First-principles data

hexagonal KZnSb (P-6m2, No. 187), (11-20) slab, 11.2 Å thick; PET-OMat-S (machine-learned potential); surface energy per unit area: 0.34 J m-2
orthorhombic Ti4Fe2As3 (Amm2, No. 38), (0 1 0) slab, 22.1 Å thick; r2SCAN+rVV10 (remark: doubtful: it includes the strain energy of another functional's geometry); surface energy per unit area: 1.97 J m-2
tetragonal TaNbW2 (P4/mmm, No. 123), (1 1 0) slab, 11.3 Å thick; vdW-DF3-opt1 (remark: doubtful: it includes the strain energy of another functional's geometry); surface energy per unit area: 3.09 J m-2
Pt2PdNi6 (P42/mnm), (100) surface, 11.5 Å film; PET-OMat-S (machine-learned potential); surface energy per unit area: 2.27 J m-2
orthorhombic NbPdSi (Pnma, No. 62), (1 1 0) slab, 6.5 Å thick; HISS (remark: doubtful: it includes the strain energy of another functional's geometry); surface energy per unit area: 2.45 J m-2
orthorhombic BaIrP (Cmce, No. 64), (0 0 1) slab, 11.5 Å thick; r2SCAN+SOC (remark: doubtful: it includes the strain energy of another functional's geometry); surface energy per unit area: 1.40 J m-2
MnPdS2 (R-3m), (10-10) surface, 3.6 Å film; vdW-DF-C09 (remark: doubtful: it includes the strain energy of another functional's geometry); surface energy per unit area: 1.18 J m-2
rhombohedral InBiTe2 (R-3m, No. 166), (11-20) slab, 9.0 Å thick; HSE (remark: doubtful: it includes the strain energy of another functional's geometry); surface energy per unit area: 0.24 J m-2